[DD-r2SCANH] MoKCs2Cl6 (#225): largest spin moment on one atom = 2.578 μB
[vdW-DF] IrSr3O6 (#148) (remark: not the ground state): largest spin moment on one atom = 1.510 μB
[PBEsol] MgMnBi2S4Cl2 (C2/m), (010) surface, 7.7 Å film (remark: not the ground state): largest spin moment on one atom = 4.192 μB
[r2SCAN+D3(BJ)-ATM] CdMg3S4 (#215), substitutional Ga on the Cd site, substitution level 1/8: largest spin moment on one atom = 0.274 μB
[PBEsol+SOC] rhombohedral neodymium oxyfluoride: largest spin moment on one atom = 2.791 μB, largest orbital moment on one atom, in size = 2.175 μB
[rVV10] Pd2CrO6 (#12), freestanding sheet, 2 layers thick: largest spin moment on one atom = 1.780 μB
[PBEsol] InSc5Y2N8 (#160), neutral Y vacancy (site 2 of 2), 48 atoms/cell: largest spin moment on one atom = 0.152 μB
[HSE06] gamma-CuMoO4 (P-1) (remark: doubtful): largest spin moment on one atom = 0.756 μB
[LDA] Ni3Se4O10Cl2 (#12) (remark: not the ground state): largest spin moment on one atom = 1.513 μB
[vdW-DF2] gamma-Ta2Ba4O9 (#176), substitutional P on the O site (4-fold site), substitution level 1/18 (remark: doubtful: differences from other cells or methods may come from unequal k-meshes, smearings or other settings): largest spin moment on one atom = 0.773 μB
[HSE12] KMnF3, (100) film, about 9 Å thick, with H for the outermost F: largest spin moment on one atom = 4.459 μB
[HSE06] CoNi6Ge (Cm), close pair: largest spin moment on one atom = 2.200 μB
[PBEsol] Nb4HgTl11S16 (#119): largest spin moment on one atom = 0.281 μB
[HSE06] (100) Mn2CrSrF8 surface (#65), 10.5 Å thick (remark: not the ground state): largest spin moment on one atom = 4.463 μB
[B3LYP] Y2CuS2Te2O14 (P-1): largest spin moment on one atom = 0.719 μB
[LDA] (11-20) VInCsCl6 surface (#149), 6.5 Å thick (remark: not the ground state): largest spin moment on one atom = 2.918 μB